| Crystal | Symmetry | Theory | Remark | net spin moment [μ_B/atom] |
|---|---|---|---|---|
| Ni2Cu3Zn2 | R-3m, No. 166 | DFT-r2SCAN | - | 0.0 |
| HgCdBi2 | P212121, No. 19 | DFT-r2SCAN | - | 0.0 |
| Ba2MnTcO6 | Fm-3m, No. 225 | r2SCAN+U | - | 0.4 |
| antimony(III) oxide (Sb2O3) | P41212, No. 92 | DFT-r2SCAN | - | 0.0 |
| CaNiMnO5 | P-1 | r2SCAN+U | - | 0.0 |
| lithium monosilicide (LiSi) | I41/a, No. 88 | DFT-PBE | - | 0.0 |
| Rb2LiMoCl6 | R3 | r2SCAN+U+rVV10 | the magnetic order is undecided | 0.1 |
| LiPt | Fd-3m | DFT-r2SCAN | - | 0.0 |
| Ti2VIn | P42/mmc | DFT-PBE | - | 0.0 |
| KLiSiF6 | F-43m, No. 216 | DFT-PBE | - | 0.0 |
| CuSe2 | Pnnm | DFT-r2SCAN | - | 0.0 |
| Ba3FeTe4Br | I4/mcm, No. 140 | DFT-PBE | - | 0.0 |
| Hg2Ge2B4O11 | C2, No. 5 | DFT-PBE | - | 0.0 |
| CsRbAg2H4 | I-4, No. 82 | DFT-r2SCAN | - | 0.0 |
| Ti4Rh5Sn6 | R-3m, No. 166 | DFT-r2SCAN | - | 0.0 |
| NaCuTeF | P4/nmm | DFT-r2SCAN | - | 0.0 |
| Mg3B2N4 | P42/nnm | DFT-r2SCAN | - | 0.0 |
| LiMgB | P63/mmc | DFT-r2SCAN | - | 0.0 |
| Sr4FeIrO8 | Cmmm | DFT-r2SCAN | the magnetic order is undecided | 0.5 |
| CN2S2F2 | Fmm2, No. 42 | r2SCAN+D4 | - | 0.0 |
| CsRbCuP | Amm2, No. 38 | DFT-PBE | - | 0.0 |
| YCr6Ge6 | P6/mmm, No. 191 | DFT-PBE | - | 0.0 |
| TlCu3S2 | P-3m1 | HSEsol | - | 0.0 |
| CaMg3Te4 | Pmn21, No. 31 | DFT-HSE06 | - | 0.0 |